We ran r²SCAN on r²SCAN+rVV10 geometries on an unsupported 8-cation-layer (110) slab cleaved from ferroelectric o-HfO₂ (Pca21) (polar axis c, with 1 HF taken up on each face per 36 Å² cell) (remark: not checked against measurements) and found that its surface energy (mean of both faces, relative to the crystal and free HF at 0 K) is 0.55 J/m², its energy relative to the bulk monoclinic (P21/c) phase and free HF at 0 K is 217.2 meV per cation, its energy of the crystal that it was cut from relative to the bulk monoclinic (P21/c) phase is 61.7 meV per cation and its energy change from the bare film (per HF taken up, negative if favorable) is -2.906 eV.
We ran PBEsol on r²SCAN+rVV10 geometries on a free-standing β-Ga₂O₃ (-201) slab (C2/m phase) with 6 cation layers (indexed on a 12.2 × 3.0 × 5.8 Å cell, at -2% biaxial strain, bare) (remark: not checked against measurements) and found that its surface energy (mean of both faces, relative to the equally strained crystal) is 1.05 J/m², its energy relative to the bulk β (C2/m) phase without strain is 261.1 meV per cation, its energy of the equally strained crystal that it was cut from relative to the bulk β (C2/m) phase without strain is 26.2 meV per cation and its magnitude of the difference between its faces' vacuum levels is 0.00 eV.
When the (1 0 0) face of trimolybdenum silicide in Pm-3n, cubic (outer planes as cut: Mo/Mo2Si/Mo/Mo2Si at depths of 0.0/1.2/2.4/3.7 Å) is calculated with r²SCAN+rVV10//rev-vdW-DF2 (remark: not checked against measurements), the surface energy (at mid-range chemical potentials) is 3.49 J/m².
We ran LDA on r²SCAN+rVV10 geometries on a freestanding ZrO₂ membrane with (110) faces and 6 cation layers, derived from the tetragonal P42/nmc polymorph (indexed on a 3.6 × 3.6 × 5.2 Å cell, with 1 H2O taken up on each face per 26 Å² cell) (remark: the same calculation in r2SCAN+rVV10 missed its lab check; it may have no barrier to the lower form; only metastable) and found that its surface energy (mean of both faces, relative to the crystal and free H2O at 0 K) is 0.71 J/m² and its energy change from the bare film (per H2O taken up, negative if favorable) is -2.373 eV.
We ran r²SCAN on r²SCAN+rVV10 geometries on a free-standing (101) film of 6 cation layers cut from rutile (P42/mnm) TiO2 (2×1 cell, with 1 × (O replaced by 2 F) on each face per 50 Å² cell) (remark: not checked against measurements) and found that its surface energy (mean of both faces, relative to the crystal and free HF and H2O at 0 K) is 0.56 J/m², its energy change from the bare film (per O replaced by 2 F, taking up HF and giving off H2O, negative if favorable) is -2.126 eV and its magnitude of the difference between its faces' vacuum levels is 0.01 eV.
When the (4-1-30) face of ruthenium in P6₃/mmc, hexagonal (unreconstructed, terrace ending in a close pair of planes, vicinal to (10-10), lowest-energy edge termination in PBEsol, whose least coordinated atom is Ru with 7 neighbours) is calculated with LDA on rescaled PBEsol geometries (remark: not checked against measurements), the surface energy is 3.91 J/m².
We ran one-shot HSE06 on r²SCAN+rVV10 orbitals and geometries on an antipolar o-Hf₀.₅Zr₀.₅O₂ (100) film (Pbca, freestanding, 4 cation layers thick) (indexed on a 10.0 × 5.2 × 5.1 Å cell, Hf and Zr in alternate planes, bare) (remark: not checked against measurements) and found that its surface energy (mean of both faces) is 1.84 J/m², its energy relative to the bulk monoclinic (P21/c) phase is 817.0 meV per cation and its energy of the crystal that it was cut from relative to the bulk monoclinic (P21/c) phase is 54.8 meV per cation.
We ran PBEsol on r²SCAN+rVV10 geometries on the 10-cation-layer free-standing (11-20) slab of hexagonal wurtzite GaN (P63mc) (with 1 HF taken up on each face per 29 Å² cell) (remark: not checked against measurements) and found that its surface energy (mean of both faces, relative to the crystal and free HF at 0 K) is 0.61 J/m², its energy relative to the bulk wurtzite (P63mc) phase and free HF at 0 K is 109.9 meV per cation and its energy change from the bare film (per HF taken up, negative if favorable) is -2.231 eV.